reaction Al(MeCp)(CH3)2* → Al(MeCp)(CH3)* + CH3* on Al-terminated D023-ZrAl3(110) by RPBE//rev-vdW-DF2 (remark: this method puts whole depositions too far uphill) -> reaction energy (each species adsorbed separately) -0.35 eV
α-cristobalite SiO2(101) with 4.9 single Si-OH groups per nm², etch step (*O)SiF3 + HF(g) + HF(g) → *OH + HF(g) + SiF4(g) (HF breaking the last Si-O back bond, with a second HF as the proton's relay; once the site has reacted with 2 HF), in-plane supercell area: 1.63 nm2 by RPBE//r2SCAN+rVV10 (remark: not checked against measurements) -> co-adsorption energy of both molecules before reaction (negative if bound) -0.69 eV, reaction energy (from the separated reactants to the separated products) -0.47 eV, reaction energy (from the separated reactants to the separated products, at the best site found) -0.52 eV, reaction energy (from the separated reactants to the adsorbed products, before desorption) -0.56 eV, desorption energy of both gaseous products 0.09 eV